{"compound": "Zn2Hg3CdTe6", "space_group": "P3m1", "method": "Stillinger-Weber (force field)", "Voigt–Reuss–Hill shear modulus [GPa]": 17.13, "modulus of elasticity (Hill average) [GPa]": 45.77, "elastic stiffness c11 [GPa]": 74.85, "elastic stiffness c12 [GPa]": 36.84, "elastic stiffness c13 [GPa]": 31.71, "elastic stiffness c33 [GPa]": 69.26}
{"compound": "CaPb3F8", "space_group": "Pm-3m", "method": "DFT-PBEsol", "Voigt–Reuss–Hill shear modulus [GPa]": 27.21, "modulus of elasticity (Hill average) [GPa]": 73.09, "highest Gamma-point phonon wavenumber of the calculated cell [cm^-1]": 345.6, "energy of mixing ΔE_mix (reference states: CaF2 and PbF2, both in space group Fm-3m) [meV per atom]": 12.54, "ν_VRH": 0.343, "vL (polycrystal) [km/s]": 4.040}
{"compound": "ordered Hf0.25Ti0.75P", "space_group": "Pm-3m", "method": "PET-OMAD-S (machine-learned potential)", "Voigt–Reuss–Hill shear modulus [GPa]": 74.76, "modulus of elasticity (Hill average) [GPa]": 192.3, "elastic stiffness c11 [GPa]": 344.9, "elastic stiffness c12 [GPa]": 52.40, "elastic stiffness c44 [GPa]": 46.02, "ν_VRH": 0.286}
{"compound": "NbZr3O8", "space_group": "P-43m", "method": "MACE-MPA-0 (machine-learned potential)", "Voigt–Reuss–Hill shear modulus [GPa]": 48.32, "modulus of elasticity (Hill average) [GPa]": 134.6, "elastic stiffness c11 [GPa]": 365.4, "elastic stiffness c12 [GPa]": 131.3, "elastic stiffness c44 [GPa]": 24.12, "ν_VRH": 0.393}